First-principles data

AlN, defect pair of substitutional Zr on the Al site and a vacancy on the Al sublattice (ZrAl–VAl), charge 0, spin 1, about Cs symmetry, nucleus: Al with 4 N at 1.87 to 1.89 Å, 1.87 Å from the atom with the most spin, mean of 2 alike, the higher in isotropic coupling's size of 2 such
functional: PBEsol on HSE06 geometries
remark: the isotropic part lacks core polarization
isotropic ²⁷Al hyperfine coupling a: -12.6 MHz
axial ²⁷Al hyperfine coupling b (A∥ = a + 2b): 0.48 MHz

sapphire (Al2O3), substitutional Pt on the Al site (PtAl), charge -1, spin 1, about C3 symmetry, nucleus: Al with 6 O at 1.81 to 1.99 Å, 3.59 Å from the atom with the most spin, mean of 3 alike
functional: DD-PBE0 on HSE06 geometries
remark: the isotropic part lacks core polarization
isotropic ²⁷Al hyperfine coupling a: 1.21 MHz
axial ²⁷Al hyperfine coupling b (A∥ = a + 2b): 0.47 MHz